DFT results

DFT-LDA predicts that NiCo6Ge in P-6m2 has a N(E) within ~0.2 eV of E_F of 1.308 states/eV per atom, a spin polarisation in the vicinity of the Fermi level of -62.47 % and a maximum site-projected spin moment of 1.331 μ_B.
r2SCAN+SOC gives the Ir-Co compound IrCo in #221 (remark: not the ground state) a N(E) within ~0.2 eV of E_F of 0.684 states/eV per atom, a maximum site-projected spin moment of 2.273 μ_B and a largest orbital moment magnitude on any atom of 0.161 μ_B.
SCAN gives the Ru-Al compound RuAl3 in #194 a N(E) within ~0.2 eV of E_F of 0.256 states/eV per atom.
GGA-PBEsol gives the Ta-W-Mo compound Ta2WMo6 in #12 (+2% strain along the [001] axis, no transverse cell relaxation) a N(E) within ~0.2 eV of E_F of 0.499 states/eV per atom, an E_strained − E_unstrained of 8.325 meV/atom and a uniaxial stress (tension positive) of 8.216 GPa.
rVV10 gives the Mn-Co-Mg compound MnCo2Mg3 in #123 a N(E) within ~0.2 eV of E_F of 1.182 states/eV per atom, a spin polarisation in the vicinity of the Fermi level of -61.94 % and a maximum site-projected spin moment of 3.497 μ_B.
rev-vdW-DF2 predicts that BAl4N2P3 in I-4m2 has a N(E) within ~0.2 eV of E_F of 0.096 states/eV per atom.
DFT-LDA gives the V-Au-Al compound V2AuAl in #139 (fixed Ta2AuAl cell) a N(E) within ~0.2 eV of E_F of 0.965 states/eV per atom and a Fermi velocity averaged over the Fermi surface of 2.697 10⁵ m/s.
HSE gives Cd4SSb2 in #139 (fixed Ca4Sb2S cell) a N(E) within ~0.2 eV of E_F of 0.393 states/eV per atom.
r2SCAN+SOC predicts that the strontium platinum aluminum germanide SrPt2AlGe in #129 (fixed SrPt2SnGe cell) has a N(E) within ~0.2 eV of E_F of 0.534 states/eV per atom.
MS-B86bl predicts that Cu3Au-type Ni3Sn (uniaxial strain ∥ [001]: -2.4%) (remark: doubtful: the average over energy may be far from the value at the Fermi level itself, and can even change the other way) has a N(E) within ~0.2 eV of E_F of 0.639 states/eV per atom.
DFT-LDA gives ordered TiSi0.5Ge0.5 in #47 (+4.5% shear, axes [001] and [100]) a N(E) within ~0.2 eV of E_F of 0.584 states/eV per atom, a Fermi velocity averaged over the Fermi surface of 3.710 10⁵ m/s, an E_strained − E_unstrained of 5.515 meV/atom and a shearing stress of 2.683 GPa.
r2SCAN+rVV10 predicts that the calcium silver silicide CaAg2Si2 in #139 (biaxial ε_∥ = -2.4%, (100) plane) has a N(E) within ~0.2 eV of E_F of 0.260 states/eV per atom, an E_strained − E_unstrained of 13.15 meV/atom and an average in-plane stress (tensile positive) of -4.842 GPa.
DFT-LDA predicts that full-Heusler Co2CrGe has a N(E) within ~0.2 eV of E_F of 0.723 states/eV per atom, a Fermi velocity averaged over the Fermi surface of 1.692 10⁵ m/s, a spin polarisation in the vicinity of the Fermi level of 87.95 % and a maximum site-projected spin moment of 1.959 μ_B.
r²SCAN gives the Co-Pd-In compound CoPd4In in #65 a N(E) within ~0.2 eV of E_F of 0.392 states/eV per atom, a spin polarisation in the vicinity of the Fermi level of -17.46 %, an arithmetic mean of the Voigt and Reuss shear moduli of 50.16 GPa, a VRH Young's modulus of 136.3 GPa, a maximum site-projected spin moment of 2.211 μ_B and an isotropic Poisson ratio (VRH) of 0.359.
MGGAC gives the Y-Ga compound Y5Ga4 in #12 (fixed La5Ga4 cell) a N(E) within ~0.2 eV of E_F of 0.685 states/eV per atom.
optB86b-vdW predicts that the lanthanum zinc aluminum germanide LaZnAl2Ge in #107 has a N(E) within ~0.2 eV of E_F of 0.512 states/eV per atom.
v2-sregTM gives YTiPt6 in P4/mmm (+3.38% shear strain between [110] and [001]) a N(E) within ~0.2 eV of E_F of 0.473 states/eV per atom.
GGA-PBEsol predicts that the nickel silicide Ni2Si in #225 has a N(E) within ~0.2 eV of E_F of 0.695 states/eV per atom and a Fermi velocity averaged over the Fermi surface of 4.412 10⁵ m/s.
GGA-PBEsol predicts that In3Ag2Co2Sb3 in P3m1 (-3.6% uniaxial strain along [1-100], other dimensions held) has a N(E) within ~0.2 eV of E_F of 0.513 states/eV per atom, an E_strained − E_unstrained of 10.13 meV/atom and a uniaxial stress (tension positive) of -4.588 GPa.
HSE gives ordered Hf0.5Zr0.5Ag4 in #12 a N(E) within ~0.2 eV of E_F of 0.372 states/eV per atom.
HISS gives the Ag-Cu-In compound AgCuIn2 in #187 (fixed PdCuIn2 cell) a N(E) within ~0.2 eV of E_F of 0.226 states/eV per atom and a Fermi velocity averaged over the Fermi surface of 12.72 10⁵ m/s.
HSE gives MgYNi4 in F-43m a N(E) within ~0.2 eV of E_F of 0.365 states/eV per atom.
r2SCAN+D3(BJ) gives NbPtS2Se2 in #6 (at p = 1 GPa) a N(E) within ~0.2 eV of E_F of 0.490 states/eV per atom.
r2SCAN+SOC predicts that the lanthanum rhodium sulfide La3RhS2 in #139 (remark: doubtful) has a N(E) within ~0.2 eV of E_F of 0.785 states/eV per atom.